Simulation summary

As2Ba3O6 [P-1, triclinic] was studied in HSE06, where its calculated least direct gap equals 4.63 eV and its calculated band gap with spin-orbit coupling equals 4.58 eV. Hf3S4 [Cmmm, orthorhombic] was studied in r²SCAN, where its mean Bader basin volume (Hf) equals 13.0 Å³ and its mean Bader basin volume (S) equals 23.3 Å³. C13H10CuN2O4 [P2_1, monoclinic] was studied in r²SCAN+rVV10, where its gap slope with pressure equals -27.1 meV/GPa, its calculated gap slope with log volume equals 0.52 eV, its calculated least direct gap slope with log volume equals 0.55 eV and its hydrostatic bulk modulus equals 19.1 GPa. IrMo3Nb4 [Pmmm, orthorhombic] was studied in r²SCAN, where its states at the Fermi level per eV per atom of its element (Nb 4d) equals 0.40, its states at the Fermi level per eV per atom of its element (Mo 4d) equals 0.75 and its states at the Fermi level per eV per atom of its element (Ir 5d) equals 0.64. Ag2La3Zn3 [Cmcm, orthorhombic] was studied in r²SCAN, where its resistivity times mean free path along worst axis equals 22.8 ×10⁻¹⁶ Ω m². MgO8S2Sn [C2/m, monoclinic] was studied in r²SCAN, where its field gradient Vzz (S) equals -0.95 ×10²¹ V/m², its field gradient's asymmetry (S) equals 0.79, its quadrupole coupling size (S) equals 1.60 MHz and its highest NQR line (S) equals 0.877 MHz. Within r²SCAN, Ag2CuF6Rh [P2_1/c, monoclinic] is found to have a distance to the next valence band of 0.00 eV. augelite (Al2H3O7P) was studied in r²SCAN, where its field gradient Vzz (P) equals 1.21 ×10²¹ V/m² and its field gradient's asymmetry (P) equals 0.71. Within r²SCAN, LiRu2B2 [P4/mbm] is found to have a states at the Fermi level of 0.41 per eV per atom. Within r²SCAN+rVV10, Na3PaSc3Se8 [R-3m, rhombohedral] is found to have a largest spin moment within a sphere of 0.93 μB. Within r²SCAN+rVV10, BeCsSe3U [Cmcm, orthorhombic] is found to have an electron mass (along a) of 0.16 m_e, an electron mass (along b) of 1.4 m_e and an electron mass (along c) of 3.9 m_e. Y2Sc4Ga3N3 [C2/c] was studied in r²SCAN, where its electrons per atom (filled shells, Ga 4p) equals 2.4, its band centre from the Fermi level (filled shells, Ga 4p) equals -2.25 eV, its electrons per atom (filled shells, N 2p) equals 4.2 and its band centre from the Fermi level (filled shells, N 2p) equals -3.90 eV.